First-principles data

| compound | space group | system | method | result |
|---|---|---|---|---|
| NbAu$_{2}$ | #191 | - | PBEsol+DMFT | largest lasting moment of a d shell in the paramagnet 0.119 μB; largest instantaneous moment of a d shell 1.775 μB |
| powellite (calcium molybdate) | - | Si dopant on an O site, 1-in-16 replacement | PBEsol+DMFT | largest lasting moment of a d shell in the paramagnet 0.846 μB; largest instantaneous moment of a d shell 1.696 μB |
| Cr$_{4}$SbSe$_{8}$ | #166 | - | PBEsol+DMFT | largest lasting moment of a d shell in the paramagnet 3.396 μB; largest instantaneous moment of a d shell 3.605 μB |
| CuSbSe | #198 | - | PBEsol+DMFT | largest lasting moment of a d shell in the paramagnet 0.006 μB; largest instantaneous moment of a d shell 0.408 μB |
| RhCo$_{3}$ | #194 | neutral C at an interstitial site, 24-atom simulation cell | PBEsol+DMFT | largest lasting moment of a d shell in the paramagnet 0.804 μB; largest instantaneous moment of a d shell 1.656 μB |
| Pt$_{6}$Ni$_{5}$P | #71 | Pd dopant on a Ni site (site 3 of 3), 20% Pd substitution | PBEsol+DMFT | largest lasting moment of a d shell in the paramagnet 0.578 μB; largest instantaneous moment of a d shell 1.060 μB |
| Pt$_{2}$NiZn | #139 | - | PBEsol+DMFT | largest lasting moment of a d shell in the paramagnet 0.492 μB; largest instantaneous moment of a d shell 1.039 μB |
| Co$_{2}$NiAl | #123 | neutral missing Ni atom, 32-atom simulation cell | PBEsol+DMFT | largest lasting moment of a d shell in the paramagnet 0.742 μB; largest instantaneous moment of a d shell 1.547 μB |
| ZnBi2MnO6 | R3 | neutral H interstitial, 30-atom cell | PBEsol+DMFT | largest lasting moment of a d shell in the paramagnet 3.863 μB; largest instantaneous moment of a d shell 3.950 μB |
| rhombohedral LaCuO$_{3}$ | - | Zn dopant on a Cu site, 1-in-8 replacement | PBEsol+DMFT | largest lasting moment of a d shell in the paramagnet 0.177 μB; largest instantaneous moment of a d shell 0.939 μB |
| TiO2-II | Pbcn | (110) surface, 3.5 Å film | PBEsol+DMFT | largest lasting moment of a d shell in the paramagnet 0.025 μB; largest instantaneous moment of a d shell 1.198 μB |
| MnFeZrSi2 | No. 119 | titanium-for-zirconium substitution, 1-in-5 replacement | PBEsol+DMFT | largest lasting moment of a d shell in the paramagnet 2.625 μB; largest instantaneous moment of a d shell 2.989 μB |
| NbMnRu2 | P4/mmm | - | PBEsol+DMFT | largest lasting moment of a d shell in the paramagnet 3.480 μB; largest instantaneous moment of a d shell 3.672 μB |
| FeAl$_{6}$Ge$_{2}$ | #189 | - | PBEsol+DMFT | largest lasting moment of a d shell in the paramagnet 0.172 μB; largest instantaneous moment of a d shell 1.604 μB; mass enhancement of the quasiparticles 1.122 |
| Hf$_{4}$Nb$_{2}$Al$_{3}$C$_{3}$ | #15 | - | PBEsol+DMFT | largest lasting moment of a d shell in the paramagnet 0.064 μB; largest instantaneous moment of a d shell 1.691 μB |
| TiTaRu$_{2}$Al$_{4}$ | #99 | - | PBEsol+DMFT | largest lasting moment of a d shell in the paramagnet 0.147 μB; largest instantaneous moment of a d shell 1.589 μB; mass enhancement of the quasiparticles 1.081 |
| GdTaO4 | P2/c | Mo substituting for Ta, 12.5% Mo | PBEsol+DMFT | largest lasting moment of a d shell in the paramagnet 0.948 μB; largest instantaneous moment of a d shell 1.671 μB |
| Fe$_{4}$Co$_{3}$Ni | #166 | - | PBEsol+DMFT | largest lasting moment of a d shell in the paramagnet 2.450 μB; largest instantaneous moment of a d shell 2.700 μB |
| A15 Ti$_{3}$Pt | - | - | PBEsol+DMFT | largest lasting moment of a d shell in the paramagnet 0.204 μB; largest instantaneous moment of a d shell 1.642 μB |
| infinite-layer SrCuO2 | P4/mmm | Sc substituting for Sr, 1 in 8 | PBEsol+DMFT | largest lasting moment of a d shell in the paramagnet 0.104 μB; largest instantaneous moment of a d shell 0.689 μB |
| Ti2NbCN2 | I4/mmm | - | PBEsol+DMFT | largest lasting moment of a d shell in the paramagnet 0.067 μB; largest instantaneous moment of a d shell 1.638 μB; mass enhancement of the quasiparticles 1.141 |
| Fe$_{5}$RhPt$_{2}$ | #139 | - | PBEsol+DMFT | largest lasting moment of a d shell in the paramagnet 2.165 μB; largest instantaneous moment of a d shell 2.576 μB |
| NiTaO$_{4}$ | #109 | - | PBEsol+DMFT | largest lasting moment of a d shell in the paramagnet 0.932 μB; largest instantaneous moment of a d shell 1.362 μB |
| CuO | I4/m | (100) surface, 3.4 Å film | PBEsol+DMFT | largest lasting moment of a d shell in the paramagnet 0.893 μB; largest instantaneous moment of a d shell 0.956 μB |